At the PBE level, FeCo6Pt7 (P4/mmm) (-0.5% biaxial strain in the (001) plane) shows a unit cell dimension a of 2.686 angstrom, a length of lattice vector c of 26.28 angstrom, a density of 15.54 g/cc, a ⟨dNN⟩ of 2.667 angstrom, a shortest center-to-vertex distance in the Fe coordination polyhedron of 2.686 angstrom and a maximum first-shell bond length around iron of 2.698 angstrom.
At the HSE06@PBE level, Sr2ZrPbO6 (P4/m) shows a theoretical minimum direct band gap of 3.182 eV.
At the WC level, ordered Ge0.25Si0.75O2 (C2) ((001) plane strained biaxially by -0.8%) shows a me* of 0.62 m_e.
At the LDA level, Cu3PS4 (Pm) (remark: doubtful: it includes the strain energy of another functional's geometry) shows an energy relative to the Pmn21 ordering of 100.9 meV atom⁻¹.
According to TPSS, AlW2Mo3 (Pm) (under biaxial strain of +2% in the (100) plane, other dimensions fixed) has an electronic density of states near the Fermi level (within about 0.2 eV) of 0.568 states/eV per atom.
According to PBE, W2SiN (P4/mmm) has a density of 12.90 g/cc, a ⟨dNN⟩ of 2.361 angstrom, a unit cell dimension a of 3.339 angstrom, a length of lattice vector c of 4.730 angstrom and a mean distance between the tungsten site and the 6 closest atoms of 2.362 angstrom.
At the r2SCAN level, FeBiBr (Pmn21) (on the lattice of FeBiI) shows a net magnetic moment μ of 0.73 Bohr magnetons per atom.
According to PET-OMat-S (machine-learned potential), ScInS2Te (Imm2) has a mean atomic volume of 33.6 A^3/atom.